{"formula": "interstitial Ir in p-OSG (SiCOH), CH3/Si = 2/3", "case": "q = 0, cell-to-cell mean", "xc": "r2SCAN", "remark": "the glass is a bond-switching model", "q_Bader(Ir) at the starting point of migration [e]": -0.26, "total magnetization at the starting point of the migration path [μ_B]": 1, "NN distance of Ir (initial state, IS, of the migration path) [Å]": 1.69, "elastic strain energy of the glass network at the start of migration [eV]": 7.15}
{"formula": "orthorhombic molybdenum hemicarbide (Mo2C)", "sg": "Pbcn", "case": "iridium atom occupying a carbon lattice site", "xc": "r2SCAN", "Bader charge on Ir [e]": -1.25, "atomic magnetic moment of iridium [μ_B]": 0, "defect relaxation volume [Å³]": 14.9, "shortest Ir-Mo interatomic distance [Å]": 2.30}
{"formula": "NbC", "sg": "Fm-3m", "case": "Ir on C's site", "xc": "r2SCAN", "Bader charge on Ir [e]": -1.40, "atomic magnetic moment of iridium [μ_B]": 0, "defect relaxation volume [Å³]": 14.0, "shortest Ir-Nb interatomic distance [Å]": 2.46}
{"formula": "excess Ir atom in non-crystalline Y2O3", "case": "net charge 0, mean of per-cell minimum-energy sites", "xc": "r2SCAN", "remark": "a learned potential made the glass", "Bader charge on the Ir atom [e]": -0.23, "total spin magnetic moment [μ_B]": 1}
{"formula": "cubic titanium(IV) carbide (TiC)", "sg": "Fm-3m", "case": "vacancy-assisted iridium migration, on the Ti sublattice, in a pair with one Ti vacancy", "xc": "r2SCAN", "Bader charge on Ir at the saddle point [e]": 0.63, "magnetic moment of Ir at the transition state [μ_B]": 0, "saddle-point relaxation volume [Å³]": 8.7, "d_min(Ir-C) at the TS [Å]": 1.87}
{"formula": "excess Ir atom in non-crystalline Al2SiO5", "case": "net charge 0, mean of per-cell minimum-energy sites", "xc": "r2SCAN", "remark": "a learned potential made the glass", "Bader charge on the Ir atom [e]": -0.29, "total spin magnetic moment [μ_B]": 1}
{"formula": "excess Ir atom in non-crystalline Zr2Al2O7", "case": "q = 0, cell-to-cell mean", "xc": "r2SCAN", "remark": "a learned potential made the glass", "q_Bader(Ir) at the starting point of migration [e]": -0.04, "total magnetization at the starting point of the migration path [μ_B]": 1, "NN distance of Ir (initial state, IS, of the migration path) [Å]": 1.98, "elastic strain energy of the glass network at the start of migration [eV]": 1.94}
{"formula": "additional Ir atom in carbon-doped oxide (SiCOH) with one methyl per Si atom", "case": "net charge 0, mean of per-cell minimum-energy sites", "xc": "r2SCAN", "remark": "the glass is a bond-switching model", "Bader charge on the Ir atom [e]": -0.26, "total spin magnetic moment [μ_B]": 1}